MACE-MPA-0 (machine-learned potential) gives tetragonal HfCoNiSi₂ [No. 119] a total-energy difference E − E(ordered Cccm) of 5.259 meV atom⁻¹.